Compound  Case  Functional  Remark  E_vac − E_CBM [eV]
ZnBi₂S₄  atomically thin sheet  LDA  -  5.33
GeSb2SeTe3  sheet, -0.5% uniaxial strain along a shortest lattice vector  PBEsol  doubtful  4.75
GeSnCl₄  atomically thin sheet  HSE03  -  4.26
SbInSe₂Te  atomically thin sheet, +0.5% biaxial strain in its plane  revPBE+D3(BJ)  doubtful  4.79
CdCaCl₄  atomically thin sheet  PW91  -  4.06
Bi₂S₃  atomically thin sheet, +1.5% uniaxial strain along a shortest lattice vector  HSE06@PBE  -  5.26
Ge4SSeTe2  sheet, +2% biaxial strain in its plane  PBE  doubtful  3.94
SnSeS  sheet, +3% biaxial strain in its plane  HSE06@PBE  -  5.11
TeMoO₆  atomically thin sheet  PBEsol  doubtful  7.91
CaCl₂  atomically thin sheet, +2.4% biaxial strain in its plane  LDA  -  2.66
BiAsSeTe₂  atomically thin sheet  LDA  -  4.49
GeSSe  atomically thin sheet  PBEsol  doubtful  5.89